Simulation summary

Task: estimate the HSE06 hybrid DFT result for Mg2ZnSeS2 in Cmc2_1 (remark: with a line 98% as strong at 278 cm⁻¹).
Answer: ω of the strongest Raman line (ω > 50 cm⁻¹, HSE06) 175 1/cm

Q: What does HSE06 hybrid DFT give for RuSbS in P2_1/c (remark: with a line 73% as strong at 318 cm⁻¹)?
A: The ω of the strongest Raman line (ω > 50 cm⁻¹, HSE06) is 328 1/cm.

Task: estimate the HSE06 hybrid DFT result for NaCaAlF6 in P321.
Answer: ω of the strongest Raman line (ω > 50 cm⁻¹, HSE06) 548 1/cm, absolute Raman efficiency of the dominant line above 50 cm⁻¹ at the HSE06 level 4.3 10⁻⁹ per cm and steradian, HSE06-calculated total Raman efficiency S_tot for shifts above 50 cm⁻¹ without LO lines 11.2 10⁻⁹ per cm and steradian, HSE06 area fraction of the strongest peak in the Raman spectrum 39 % and HSE06 maximum zone-center phonon frequency without the non-analytical term correction 630 1/cm

Task: estimate the HSE06 hybrid DFT result for CdBeSe2 in Pna2_1 (remark: with a line 66% as strong at 181 cm⁻¹).
Answer: ω of the strongest Raman line (ω > 50 cm⁻¹, HSE06) 174 1/cm

Q: What does HSE06 hybrid DFT give for BaZrN2 in P4/nmm (remark: with a line 87% as strong at 586 cm⁻¹)?
A: The ω of the strongest Raman line (ω > 50 cm⁻¹, HSE06) is 727 1/cm.